Computed values

According to mBEEF, rhombohedral barium titanate ((101̄0) biaxial strain, ε = +1%) has an E_strain of 1.345 meV per atom and an avg. in-plane stress (+ = tension) of 1.965 GPa.